Calculated properties

Q: What does LAK on r²SCAN geometries give for an O atom (bonded to 1 In, 1 Ga and 2 Zn at 1.90 to 2.21 Å) in amorphous InGaZnO4 (defect-free, quenched sample 7) (remark: such values missed their lab check; a learned potential made the glass)?
A: The quadrupole coupling C_Q of ¹⁷O is 1.71 MHz.